Simulation summary

| Crystal | Space group | System | Method | Formation energy per atom [eV atom⁻¹] |
|---|---|---|---|---|
| ZnSr2P2 | Cmc2_1, #36 | no spin | HSEsol | -1.06 |
| CuK5As2 | P6_3/mmc, #194 | - | r2SCAN+rVV10 | -0.46 |
| In3ZrMg2 | P4/mmm, #123 | - | r²SCAN | -0.20 |
| Cs2NaCrF6 | R-3m | - | r2SCAN+U | -3.14 |
| CuLa2Si2 | C2/m, #12 | - | r²SCAN | -0.66 |
| SnGeS4 | I-4, #82 | - | r2SCAN+rVV10 | -0.41 |
| EuNi4As2 | P42/mnm | - | r2SCAN+rVV10 | -0.56 |
| BiHg8 | C2/m, #12 | - | r2SCAN+rVV10 | 0.02 |